First-principles data

Formula & Symmetry & Functional & Colour CIELAB (L*) & Colour CIELAB (a*) & Colour CIELAB (b*) & Colour CIELAB (C*) \\
\hline
YNb$_2$N$_4$ & Cmcm, no. 63 & r2SCAN meta-GGA & 66 & -3 & 1 & 3 \\
HfZr$_2$Ni$_4$Ge$_4$ & Immm, no. 71 & r2SCAN meta-GGA & 76 & 0.00 & 1 & 1 \\
Pt$_2$HfSi & Cmcm, no. 63 & r2SCAN meta-GGA & 76 & -2 & -1 & 3 \\
UOS & P4/nmm & r2SCAN meta-GGA & 60 & -1 & -2 & 2 \\